Calculated properties

CoPtNiSi3 (R3m) | HSE06 hybrid DFT | lowest optical phonon at the zone centre (negative if imaginary) 102.6 cm⁻¹
Ti2Hf3WC3 (P3m1) | DFT (PBEsol) (remark: without LO-TO splitting) | highest zone-center phonon 636 cm⁻¹